First-principles data

gas-phase reaction Zn(nBu)Cl → ZnHCl + C4H8, C4H8: 1-butene by transition-state theory on CCSD(T)//PBE0-D3(BJ) (remark: not checked against measurements) → log10 of the first-order rate coefficient at the high-pressure limit, in s⁻¹, at 200 °C -9.4, log10 of the first-order rate coefficient at the high-pressure limit, in s⁻¹, at 300 °C -5.5, log10 of the first-order rate coefficient at the high-pressure limit, in s⁻¹, at 400 °C -2.7
the gas-phase reaction SeH(NH2) → Se + NH3 by transition-state theory on ωB97M-V//PBE0-D3(BJ) (remark: not checked against measurements; the products need a change of spin) → log10 of the first-order rate coefficient at the high-pressure limit, in s⁻¹, at 200 °C -4.5, log10 of the first-order rate coefficient at the high-pressure limit, in s⁻¹, at 300 °C -1.4, log10 of the first-order rate coefficient at the high-pressure limit, in s⁻¹, at 400 °C 0.8
gas-phase reaction TiCl3(NHiPr) → TiCl3(NH2) + propene by transition-state theory on ωB97M-V//PBE0-D3(BJ) (remark: not checked against measurements) → log10 of the first-order rate coefficient at the high-pressure limit, in s⁻¹, at 200 °C -15.8, log10 of the first-order rate coefficient at the high-pressure limit, in s⁻¹, at 300 °C -10.5, log10 of the first-order rate coefficient at the high-pressure limit, in s⁻¹, at 400 °C -6.7
the gas-phase reaction SnCl3(NHEt) → SnCl3(NH2) + C2H4 by transition-state theory on CCSD(T)//PBE0-D3(BJ) (remark: not checked against measurements) → log10 of the first-order rate coefficient at the high-pressure limit, in s⁻¹, at 200 °C -17.3, log10 of the first-order rate coefficient at the high-pressure limit, in s⁻¹, at 300 °C -11.9, log10 of the first-order rate coefficient at the high-pressure limit, in s⁻¹, at 400 °C -8.1